Simulation summary

## bismuth ad-atom on a free-standing GaS sheet one layer thick
HSE06 results
remark: such sites, shapes and spins missed their lab check
height of bismuth above the surface atomic plane of the 2D layer (charge state +1): 2.46 angstrom
net Bader charge of Bi in the +1 charge state: 0.63 e
total magnetic moment (spin only) in charge state 0: 3 Bohr magnetons
minimum Bi–S distance for defect charge 0: 4.32 angstrom
height of bismuth above the surface atomic plane of the 2D layer (charge state 0): 3.78 angstrom
net Bader charge of Bi in the 0 charge state: 0.02 e